Simulation summary

[r2SCAN meta-GGA] BaMgAsH [P4/nmm], neutral H monovacancy, supercell of 32 atoms: net spin moment of the cell = 1 μB, largest spin moment on one atom = 0.029 μB
[r2SCAN+D4] ordered Cd0.75Zn0.25S0.75Se0.25 [Amm2], Au dopant on a Cd site (next to 2 S and 2 Se), site fraction 1/12: net spin moment of the cell = 1 μB, largest spin moment on one atom = 0.197 μB
[r2SCAN+D3(BJ)] stibnite Sb2S3 [Pnma], Mn substituting for Sb (5-fold site), 1 in 16: net spin moment of the cell = 4 μB, largest spin moment on one atom = 3.732 μB
[WC] AgTl2AsSe4 [P1], neutral As-on-Se antisite defect (site 3 of 4), supercell of 32 atoms (remark: doubtful: the moment doesn't fit the electron count, so bands are partly filled on this k-mesh): net spin moment of the cell = 0.830 μB, largest spin moment on one atom = 0.106 μB
[r2SCAN meta-GGA] RbK2I3 [P-3m1], neutral I vacancy (next to 3 K and 3 Rb), 24-atom cell: net spin moment of the cell = 1 μB, largest spin moment on one atom = 0.028 μB
[DFT (PBEsol)] Fe2AlGe [P4/mmm], neutral Fe-on-Al antisite defect, supercell of 32 atoms (remark: doubtful): net spin moment of the cell = 3.044 μB
[r2SCAN+rVV10] Tl2MnSnTe4 [I-42m], neutral Mn monovacancy, supercell of 32 atoms (remark: not the ground state; doubtful: the moment doesn't fit the electron count, so bands are partly filled on this k-mesh): net spin moment of the cell = 13.15 μB, largest spin moment on one atom = 4.460 μB
[r2SCAN+D3(BJ)] Ca3PBr3 [Pm-3m], Cu dopant on a Ca site, 16.7% Cu doping: net spin moment of the cell = 1 μB, largest spin moment on one atom = 0.245 μB
[HSE06+D3(BJ)] ordered WS0.5SeTe0.5 [P3m1], neutral W monovacancy (next to 3 Se and 3 Te), supercell of 24 atoms (remark: doubtful): net spin moment of the cell = 0.000 μB
[r2SCAN+D3(BJ)] ordered Zr0.5Ti0.5S2 [C2/m], Br dopant on a S site (next to 2 Ti and 1 Zr), site fraction 1/24 (remark: doubtful): net spin moment of the cell = 0.473 μB, largest spin moment on one atom = 0.145 μB
[r2SCAN0] Sr2CoZnO2Se2 [Cm], neutral Se vacancy (next to 3 Co), 32-atom cell: net spin moment of the cell = 0.000 μB, largest spin moment on one atom = 2.475 μB
[PBEsol+SOC] NaNiO6I [P312], neutral Ni interstitial, 27-atom cell: net spin moment of the cell = 3.999 μB, largest spin moment on one atom = 0.810 μB, largest orbital moment on one atom, in size = 0.067 μB
[DFT (PBEsol)] K3ErV2O8 [P-3m1], Ti dopant on a vanadium site, 25% Ti doping: net spin moment of the cell = 7 μB, largest spin moment on one atom = 3.068 μB
[DFT (PBEsol)] Cd5Hg2ZnS8 [Cm], neutral Cd vacancy (site 3 of 5), 48-atom cell (remark: doubtful: the moment doesn't fit the electron count, so bands are partly filled on this k-mesh): net spin moment of the cell = 0.724 μB, largest spin moment on one atom = 0.103 μB
[r2SCAN+rVV10] ordered Hf0.75Zr0.25O2 [Pm], P dopant on an O site (site 2 of 8), site fraction 1/16: net spin moment of the cell = 1 μB, largest spin moment on one atom = 0.421 μB
[HSE06 hybrid DFT] ZnTiNb2O8 [P2], neutral Ti-on-Nb antisite (4-fold site), 24-atom cell: net spin moment of the cell = 1 μB
[PBEsol+D3(BJ)] Sr5Sn3 [Fmmm], Sb dopant on a Sn site (8-fold site), site fraction 1/12 (remark: doubtful): net spin moment of the cell = 0.236 μB, largest spin moment on one atom = 0.006 μB
[DFT (PBEsol)] Cs2PbTe2 [C2/c], Ag dopant on a Pb site, site fraction 1/6: net spin moment of the cell = 0.979 μB, largest spin moment on one atom = 0.059 μB
[DFT (PBEsol)] ordered Y3Sc0.5In0.5N4 [P2/m], neutral Y monovacancy (site 4 of 4), supercell of 32 atoms (remark: doubtful: the moment doesn't fit the electron count, so bands are partly filled on this k-mesh): net spin moment of the cell = 2.329 μB, largest spin moment on one atom = 0.243 μB
[HSE06 hybrid DFT] TiTaV2O6 [R3], neutral Ti-on-vanadium antisite defect (site 2 of 2), supercell of 40 atoms (remark: doubtful): net spin moment of the cell = 15 μB, largest spin moment on one atom = 2.529 μB
[DFT (PBEsol)] tetragonal silver indium disulfide, Ti dopant on an Ag site, site fraction 1/8 (remark: doubtful: the moment doesn't fit the electron count, so bands are partly filled on this k-mesh): net spin moment of the cell = 1.815 μB, largest spin moment on one atom = 1.099 μB
[HSE06 hybrid DFT] La3NPSb [P21/m], Ce dopant on a La site (16-fold site), site fraction 1/12 (remark: doubtful: the result may owe much to the strain of another method's geometry): net spin moment of the cell = 0.233 μB, largest spin moment on one atom = 0.025 μB
[MS-PBEl] Cr7Ge [R-3m], close pair: net spin moment of the cell = 0.001 μB
[r2SCAN meta-GGA] Ca2MoO5 [C2], Na dopant on a Ca site, site fraction 1/8: net spin moment of the cell = 1 μB, largest spin moment on one atom = 0.515 μB